DFT results

According to r2SCAN+rVV10, the reaction [C6H6N]* + AlCl3 → Cl* + [C6H6N]AlCl2* at a full inhibitor layer of aniline (bound by aniline → C6H6N* + ½ H2; 2.7 per nm²) on clean W(110) surface (1.48 nm² surface unit cell) has a net Bader charge of the reacting W atom at the TS of 0.13 e, a net Bader charge of the reacting N atom at the TS of -1.22 e, a net Bader charge of the reacting Al atom at the TS of 2.35 e and a net Bader charge of the reacting Cl atom at the TS of -0.67 e.

At the r2SCAN+rVV10 level, the reaction WF5* + H2 → WHF4* + HF on O-WF<sub>5</sub>*-bearing amorphous HfO<sub>2</sub> surface with 6.7 OH per nm², made by O-H* + WF<sub>6</sub> → O-WF<sub>5</sub>* + HF (1.19 nm² surface unit cell) (remark: one patch of a glass that a learned potential made; the precursor's own reaction is doubtful) shows a net Bader charge of the reacting W atom at the TS of 3.23 e and a net Bader charge of the reacting F atom at the TS of -0.69 e.